DFT results

With PET-MAD-S 1.6 (machine-learned potential), we obtain for Ta2N (space group P6_3/mmc) (lattice parameters set to Mo2N values) (remark: without LO-TO splitting) a highest optical phonon frequency at Γ of 703 1/cm. With r2SCAN meta-GGA, we obtain for In2CuO4 (space group I4/mmm) (remark: without LO-TO splitting) a highest optical phonon frequency at Γ of 772 1/cm. Calculations on NiAuBi3 (space group P2_1/m) (sheared by +2.25% between the [010] and [001] axes) with r2SCAN meta-GGA (remark: without LO-TO splitting) yield a highest optical phonon frequency at Γ of 204 1/cm. Calculations on CdZn2Te3 (space group P3m1) with r2SCAN meta-GGA (remark: without LO-TO splitting) yield a highest optical phonon frequency at Γ of 194 1/cm.